Calculated properties

[harmonic transition-state theory on r²SCAN+rVV10//rev-vdW-DF2] reaction Ru(C2H5)Cp(CO)2* → Ru(CH3CH)Cp(CO)2* + H* on Ru(10-11) (remark: the same calculation in rev-vdW-DF2 missed its lab check on barriers): log₁₀ of the forward rate constant kf (s⁻¹) at 200 °C = 10.8, log₁₀ of the forward rate constant kf (s⁻¹) at 300 °C = 11.2, log₁₀ of the forward rate constant kf (s⁻¹) at 400 °C = 11.5, log10 of the site-normalized backward rate constant in s⁻¹ at unit coverages, 300 °C = -3.9, log10 of the reaction probability per gas-surface collision at 300 °C = 0.0